Calculated properties

DD-r²SCANH with spin-orbit coupling gives TeSeO4 [Pmc21] a calculated energy band gap of 4.89 eV.
r²SCAN+rVV10 gives LiDy4MgHfTaO12 [P-1] a density of 8.69 g cm⁻³ and an energy relative to the most stable decomposition products of 27 meV atom⁻¹.
r²SCAN+DMFT at 600 K with no U on the anions, paramagnetic gives rutile TaO2 [P42/mnm] (double counting: following, kelvin: 600, wavelength: 633) an energy of the lowest-lying plasmon mode within DMFT (polarisation-averaged or polarised along the best-conducting direction) of 3.58 eV.
r²SCAN+rVV10 gives orthorhombic CsCuAl2Te4 [Ama2] a ΔEf of -0.68 eV atom⁻¹.
DFT-r2SCAN predicts that orthorhombic ScZr2 [Cmcm] (spin-orbit: if heavy) has a logarithmic average phonon frequency ω_log in r2SCAN, including any spin-orbit correction of 13.7 meV, a clean-limit London penetration depth (r2SCAN, with any spin-orbit correction) of 101 nm, a ξ_clean (r²SCAN, incl. spin-orbit coupling correction, if any) of 26 nm, a relative width of the superconducting gap distribution on the Fermi surface in r2SCAN, with any spin-orbit coupling correction of 47 % and an electron–phonon coupling constant times mean square phonon energy (r2SCAN, including any spin–orbit correction) of 197 meV².
DFT-r2SCAN gives orthorhombic Zr3N2 [Pnma] a bulk modulus of 192 GPa.
r²SCAN+rVV10 gives tetragonal HgIn2S4 (mercury indium sulfide) [I-4] a ΔEf of -0.60 eV atom⁻¹.
Meep, on r²SCAN+rVV10 gives Hf4SbN4Br2 [R-3m] (gap: HSE06, wavelength: 248, period: 100, width: 30, height: 150) a wire-grid polarizer extinction ratio at 248 nm of 42.8 dB and a transmission of the wire grid at 248 nm of 42 %.
PBEsol+DMFT at 600 K gives tetragonal Sr3LaFe2Mo2O12 [P-4] (double counting: following, kelvin: 600) a share of the density of states projected onto magnetic ions at the poorer gap edge in dynamical mean-field theory (0 if there is no gap or a wide band sets it) of 0.00 %.
DFT-r2SCAN predicts that trigonal B22P3Se4 [P-3m1] has a mean atomic volume of 11.1 Å^3/atom.
DFT-HSE06 predicts that tetragonal InTaO2F2 [P4/mmm] has a mean atomic volume of 16.6 Å^3/atom.
r²SCAN+rVV10 predicts that the (12-32) facet of rhombohedral Sr4Ga8Ge15 [R3] (remark: perhaps lowered by a distortion) has a surface energy σ of 0.97 J m-2.
DFT-r2SCAN predicts that the (113) facet of tetragonal BaPd2As2 [P4/mmm] has a work function φ of 3.54 eV.
DFT-r2SCAN gives YZr5O12 [P1] a shear elastic modulus of 83 GPa and a Young modulus of 218 GPa.
r²SCAN, for the best-conducting or the mean polarisation predicts that tetragonal Zn15Al4O20 [I-4] has a lowest plasmon energy (best-conducting or mean polarization) of 1.59 eV.
r²SCAN+rVV10 gives Ta2NiSe6 [P-3m1] (remark: the magnetic order is undecided) a largest atom-resolved magnetic moment of 0.35 μ_B, a saturation magnetic polarisation Js of 0.08 T, an absolute value of the spin polarization at EF of 41 % and an E(lowest non-FM order) − E(FM) of 1 meV per magnetic atom.
DFT-r2SCAN gives the (210) facet of cubic Os7Ga12Al12 [Pm-3] (remark: may be polar) a surface energy σ of 1.47 J m-2.
DFT-r2SCAN gives Sr3FeWMoO9 [P4mm] (wavelength: 555, thickness: 200) a CIE a* of 20, a CIELAB b* of 23, a chroma √(a*² + b*²) of 30, a solar absorptance of a flat surface of 63 %, a luminous transmittance in daylight (200 nm film) of 4 % and a photon-energy span of the hyperbolic band of 0.38 eV.
DFT-r2SCAN gives tetragonal Cr2O4F [P4/n] (gap: HSE06, wavelength: 193, thickness: 500) a calculated Kane energy at the minimum direct band gap of 0.07 eV.
phonons alone in r²SCAN, at 300 K gives orthorhombic Ti5Be2B8 [Amm2] (spin-orbit: if heavy) a ρph(300 K) of 9.48 micro-ohm cm and an electronic mean free path ℓ at T = 300 K from r²SCAN, with any spin–orbit coupling correction included of 16.0 nm.
DFT-HSE06 gives tetragonal HfTi2O6 [P42/mnm] a calculated energy band gap of 3.73 eV.
r²SCAN+rVV10 gives the (010) surface of As2O2Se [P1] a surface energy σ of 0.14 J m-2.
DFT-HSE06 gives triclinic BeB2O4 [P-1] a calculated smallest direct gap of 9.53 eV.
DFT-r2SCAN predicts that CaMnB4 [Pbam] has a density of 3.96 g cm⁻³, an energy relative to the most stable decomposition products of 10 meV atom⁻¹, a cohesive energy of 5.45 eV atom⁻¹ and a Fermi-level density of states of 0.14 per eV per atom.
DFT-r2SCAN predicts that orthorhombic ScRh3Ga2 [Cmmm] has a density of 9.49 g cm⁻³, an energy relative to the most stable decomposition products of 30 meV atom⁻¹, a cohesive energy of 5.25 eV atom⁻¹ and a Fermi-level density of states of 0.31 per eV per atom.
DFT-r2SCAN predicts that tetragonal Zn2AuInTe4 [I-42m] has a ΔEf of -0.42 eV atom⁻¹.
DFT-r2SCAN gives orthorhombic BiScO4 [Cmmm] a shear elastic modulus of 79 GPa and a Young modulus of 205 GPa.
r²SCAN+rVV10 predicts that tetragonal BeGeP2 [I-42d] has a calculated energy band gap of 1.09 eV.
DFT-r2SCAN predicts that triclinic Mg2TiO3 [P-1] has a net magnetic moment μ of 0.00 μB/atom.
DFT-r2SCAN predicts that rhombohedral Ga3Rh5O12 [R3] has a cohesive energy of 4.80 eV atom⁻¹.
DFT-r2SCAN gives trigonal GaGeP [P3m1] a ΔEf of -0.32 eV atom⁻¹.
r²SCAN, with HSE06's ε∞ gives TiTaVO6 [P42nm] a static εr of 52.5.